* BeB2C2 (No. 59): r²SCAN one-dimensional r.m.s. amplitude of vibration of beryllium atoms at 0 K 0.064 Å, one-dimensional r.m.s. amplitude of vibration of boron atoms at 0 K 0.050 Å, one-dimensional r.m.s. amplitude of vibration of carbon atoms at 0 K 0.049 Å